Task: estimate the RPBE//r2SCAN+rVV10 result for the reaction O-AlMe2* + OH → O-AlMe(CH2)* + H2O (hydrogen abstraction by a radical; following O-H* + AlMe3 → O-AlMe2* + CH4; the grafted Al is bonded to one O and one OH of the surface) on SiO2(101) (α-cristobalite, 4.9 single silanols/nm²) (1.63 nm² cell) (remark: not checked against measurements; no saddle was found).
Answer: overall kinetic barrier (largest E_later − E_earlier over all pairs of states, counting desorption) 0.01 eV